HSE06 run on TiV5Pd3 (Fmm2) (remark: doubtful: it includes the strain energy of another functional's geometry) finished: energy relative to the composition-weighted average of Ti₂Pd and V₂Pd in their I4/mmm forms = 9.280 meV atom⁻¹